Calculated properties

At the r2SCAN+rVV10//rev-vdW-DF2 level, the Al(C$_2$H$_5$)I* → Al(C$_2$H$_5$)* + I* step on Al-terminated D0₂₃-ZrAl$_3$(110) (remark: the same calculation in rev-vdW-DF2 missed its lab check; no saddle was found on the path) shows an energy of the proposed path's top above the adsorbed reactant of 0.00 eV.

According to hybrid DFT (HSE06), the complex formed by silicon at the zinc position and copper at the zinc position (Si$_\text{Zn}$–Cu$_\text{Zn}$) in ZnO (charge +2, spin 1/2, about C1 symmetry, nucleus: Zn with 4 O at 1.96 to 2.00 Å, 3.18 Å from the atom with the most spin) (remark: the isotropic part lacks core polarization) has an isotropic ⁶⁷Zn hyperfine coupling a of 1.72 MHz and an axial ⁶⁷Zn hyperfine coupling b (A∥ = a + 2b) of 0.64 MHz.

At the r2SCAN+rVV10//rev-vdW-DF2 level, (CH3)2NNH2* dissociation to CH3N(CH2)NH2* and H* on Ru(0001) with 1.9 preadsorbed methylcyclopentadienyl groups per nm² (1.59 nm² surface supercell) (remark: the same calculation in rev-vdW-DF2 missed its lab check on clean surfaces' barriers) shows an activation barrier from the adsorbed reactant of 0.58 eV.

According to hybrid DFT (HSE06), an O vacancy (charge +1; the missing O was bonded to 4 Zn; nearest metals Zn at 1.8 Å, Zn at 2.1 Å, Zn at 3.1 Å, Zn at 3.2 Å and In at 3.4 Å) in amorphous In-Ga-Zn oxide (In:Ga:Zn = 1:1:4) (remark: not checked against measurements; a learned potential made the glass; it may ionize in a larger cell) has an energy relative to the mean of the two neighbouring charge states (positive if this form is never stable) of 1.11 eV.

At the r2SCAN on HSE06 geometries level, Re on Al's site in α-Al2O3 (R-3c) (charge +1, spin 3/2, about C3 symmetry) shows a net spin on all the Al atoms of 0.06 electrons, a net spin on all the O atoms of 0.72 electrons and a net spin on all the Re atoms of 2.22 electrons.

According to r2SCAN+rVV10, the etch step (*N)2(*NH)SiF + HCl(g) → (*N)(*NH)SiClF + *NH (HCl breaking the Si-N back bond (to *N)) on amorphous Si$_3$N$_4$ with surface concentrations [F] = 4.3 nm⁻² and [NH] = 4.3 nm⁻² (attack on the 1.80 Å bond of the Si with pre-reaction bonds to F (1.59 Å) and N (1.69, 1.80, 1.84 Å), in a cell of 1.16 nm²) (remark: this method missed its lab check on barriers; its edge-sharing tetrahedra may be unusually reactive; one patch of a glass that a learned potential made; one site of one small amorphous model; the surface is metastable, as it has a lower form) has an activation barrier (from the adsorbed state) of 1.12 eV and a transition-state energy (relative to the separated reactants) of 0.72 eV.

At the DFT (r2SCAN) level, the complex formed by tantalum at the zirconium position and silicon at the zirconium position (Ta$_\text{Zr}$–Si$_\text{Zr}$) in m-ZrO$_2$ (charge -1, atom: Si with 3 O at 1.74 to 1.79 Å, part of the defect) shows a Bader charge of Si (ground state) of 1.94 e.

At the optB88-vdW on rev-vdW-DF2 geometries level, an ordered monolayer of the thiol C11H25NS (R-SH → RS* + ½ H2, R = 11-aminoundecyl) on bare W(110) substrate (4.04 molecules per square nanometre, with 2 in the computational cell) (remark: not checked against measurements; noisy by about 0.05 eV) shows a work function of the uncoated surface of 5.07 eV.